Simulation summary

When near-interface V_O for SiO₂ on the polar c-plane faces of 4H-SiC (3.4 Å into a-SiO₂ from interface 1 (a-SiO₂ on Si-face (0001) 4H-SiC), 2 Si neighbors) is calculated with hybrid DFT (HSE06) (remark: one site in one model; this method missed its lab check), the thermodynamic charge-state transition energy (+2/0) measured from the valence band top of 4H-SiC is 0.90 eV, the +2/0 transition level below the CBM of 4H-SiC is 2.23 eV, the (+2/0) charge transition level above the VBM of amorphous SiO₂ is 3.21 eV and the trap level (+2/0) below EC of a-SiO₂ is 4.26 eV.